DFT results

1. Au2Bi2O2SSe (P4mm, tetragonal), on the lattice of Ag2Bi2O2SSe: rVV10 near-Fermi-level density of states (DOS, window half-width ≈ 0.2 eV) 0.099 states/eV per atom
2. NiAuPb2 (P-3m1), -3.6% biaxial strain in the (10-10) plane, other dimensions held: DFT-r2SCAN near-Fermi-level density of states (DOS, window half-width ≈ 0.2 eV) 0.507 states/eV per atom, Fermi-surface average of vF 7.600 10⁵ m/s, energy difference ΔE with respect to the unstrained lattice 37.98 meV per atom, mean in-plane stress (negative in compression) -8.407 GPa
3. AlLaZnIn2 (I-4m2, tetragonal): DFT-HSE06 near-Fermi-level density of states (DOS, window half-width ≈ 0.2 eV) 0.242 states/eV per atom
4. NiAl (P213): OFR2 near-Fermi-level density of states (DOS, window half-width ≈ 0.2 eV) 0.350 states/eV per atom